DFT results

Pnma SrIn2O4(100) on Fd-3m Si(111), fit 2 by r2SCAN+rVV10 with HSE06 band edges -> valence band offset (SrIn2O4 relative to Si) -2.90 eV, conduction band offset (SrIn2O4 relative to Si) -0.524 eV
rhombohedral BaTiF6(01-12)/rhombohedral CaMgC2O6(10-14) interface by r2SCAN+rVV10 with HSE06 band edges -> valence band offset (BaTiF6 relative to CaMgC2O6) -2.60 eV, conduction band offset (BaTiF6 relative to CaMgC2O6) -3.16 eV
cubic MgS(100)/cubic Bi2Sn2O7(110) interface by r2SCAN+rVV10 with HSE06 band edges -> valence band offset (MgS relative to Bi2Sn2O7) 1.25 eV, conduction band offset (MgS relative to Bi2Sn2O7) 1.58 eV
tetragonal Zr3GeO8(101)/tetragonal CuAlS2(101) interface, fit 2 by r2SCAN+rVV10 with HSE06 band edges -> valence band offset (Zr3GeO8 relative to CuAlS2) -3.15 eV, conduction band offset (Zr3GeO8 relative to CuAlS2) -0.566 eV
cubic PbSe(100)/tetragonal Ba2ZnN2(001) interface by r2SCAN+rVV10 with HSE06 band edges -> valence band offset (PbSe relative to Ba2ZnN2) 0.774 eV, conduction band offset (PbSe relative to Ba2ZnN2) -0.0987 eV
orthorhombic Ge2ON2(110)/cubic BaF2(111) interface by r2SCAN+rVV10 with HSE06 band edges -> valence band offset (Ge2ON2 relative to BaF2) 3.26 eV, conduction band offset (Ge2ON2 relative to BaF2) -1.12 eV
bixbyite Dy2O3(110)/rhombohedral Sb2TeSe2(0001) interface by r2SCAN+rVV10 with HSE06 band edges (remark: 4f levels left out) -> valence band offset (Dy2O3 relative to Sb2TeSe2) -1.41 eV, conduction band offset (Dy2O3 relative to Sb2TeSe2) 3.58 eV
cubic MnS(100)/trigonal Te(10-10) interface by r2SCAN+rVV10 with HSE06 band edges -> valence band offset (MnS relative to Te) -0.496 eV, conduction band offset (MnS relative to Te) 1.91 eV
cubic CsBr(110)/rhombohedral GeTe(11-20) interface by r2SCAN+rVV10 with HSE06 band edges -> valence band offset (CsBr relative to GeTe) -2.36 eV, conduction band offset (CsBr relative to GeTe) 2.50 eV
rhombohedral RbDyS2(10-14)/orthorhombic BaI2(001) interface by r2SCAN+rVV10 with HSE06 band edges (remark: 4f levels left out) -> valence band offset (RbDyS2 relative to BaI2) 0.503 eV, conduction band offset (RbDyS2 relative to BaI2) -0.254 eV
F-43m CdTe(110) on I-42d CuAlSe2(110) by r2SCAN+rVV10 with HSE06 band edges -> valence band offset (CdTe relative to CuAlSe2) 0.0106 eV, conduction band offset (CdTe relative to CuAlSe2) -1.01 eV
cubic Si(111)/tetragonal AgGaSe2(110) interface by r2SCAN+rVV10 with HSE06 band edges -> valence band offset (Si relative to AgGaSe2) 0.581 eV, conduction band offset (Si relative to AgGaSe2) 0.308 eV